Simulation summary

With HISS, we obtain for a Ni-for-La substitution (NiLa) in hexagonal La2O3 [#164] (net spin 4 μB at charge +1 and 3 μB at charge 0) (remark: the same atoms are lower as another defect) a mass-weighted displacement ΔQ between the charge states (+1/0) of 3.62 amu^½ Å and a largest displacement of an atom between the charge states (+1/0) of 0.24 Å.

With hybrid DFT (HSE06), we obtain for near-interface N_O in an a-Al2O3/a-In3GaZn2O8 stack (6.9 Å into the amorphous In3GaZn2O8 from interface 1, at a site bonded to 1 Ga + 1 In + 2 Zn) (remark: one site in one model; a metastable level; the glass itself may hold the carrier; includes a wider rearrangement of the stack; not converged with the cell's size; its depth differs with its charge; this method missed its lab check; includes rebonding) a mass-weighted displacement ΔQ between the charge states (+4/+3) of 17.8 amu^½ Å.

Calculations on interstitial O near the a-HfO2/a-In2O3 interface (1.1 Å into the amorphous In2O3 from interface 2, bonded to 2 In + 1 O at charge +2, bonded to 1 Hf + 3 In at charge -2) with hybrid DFT (HSE06) (remark: one site in one model; a metastable level; the glass itself may hold the carrier; includes a wider rearrangement of the stack; the defect moves or rebonds away from this site; not converged with the cell's size; this method missed its lab check; includes rebonding) yield a mass-weighted displacement ΔQ between the charge states (-1/-2) of 18.9 amu^½ Å.

With hybrid DFT (HSE06), we obtain for the complex formed by a Ti-for-Si substitution and a vacant Si site (TiSi–VSi) in 4H-SiC [#186] (on the hexagonal site of Si and the quasi-cubic site of Si, net spin 3 μB at charge -1 and 2 μB at charge -2) (remark: the same atoms are lower as another defect; the spin is unsure) a mass-weighted displacement ΔQ between the charge states (-1/-2) of 0.93 amu^½ Å and a largest displacement of an atom between the charge states (-1/-2) of 0.08 Å.

Calculations on interstitial C near the a-HfO2/a-InGaZn4O7 interface (1.1 Å into the amorphous InGaZn4O7 from interface 2, bonded to 3 O at charge +4, bonded to 1 In + 2 O at charge 0) with hybrid DFT (HSE06) (remark: one site in one model; one charge is only metastable; the glass itself may hold the carrier; includes a wider rearrangement of the stack; the defect moves or rebonds away from this site; not converged with the cell's size; an unsure charge correction; its depth differs with its charge; this method missed its lab check; includes rebonding) yield a mass-weighted displacement ΔQ between the charge states (+4/0) of 46.0 amu^½ Å.

With DD-r²SCAN, we obtain for the complex formed by a vacant O site and a vacant O site (VO–VO) in alpha-quartz SiO2 (net spin 1 μB at charge +3 and 0 μB at charge +2, in a metastable form at charge +2) (remark: one charge is never the lowest (negative U); an unsure charge correction) a mass-weighted displacement ΔQ between the charge states (+3/+2) of 10.43 amu^½ Å and a largest displacement of an atom between the charge states (+3/+2) of 1.60 Å.

Calculations on interstitial Pt in α-Al2O3 [R-3c] (net spin 0 μB at charge +4 and 1 μB at charge +3) with DD-r²SCAN (remark: the same atoms are lower as another defect; an unsure charge correction) yield a mass-weighted displacement ΔQ between the charge states (+4/+3) of 1.64 amu^½ Å and a largest displacement of an atom between the charge states (+4/+3) of 0.20 Å.

With hybrid DFT (HSE06), we obtain for the complex formed by a Sn-for-Ga substitution and a vacant Ga site (SnGa–VGa) in InGaZnO4 [#10] (with its cations ordered, net spin 1 μB at charge -1 and 0 μB at charge -2) (remark: one charge is never the lowest (negative U)) a mass-weighted displacement ΔQ between the charge states (-1/-2) of 3.20 amu^½ Å and a largest displacement of an atom between the charge states (-1/-2) of 0.20 Å.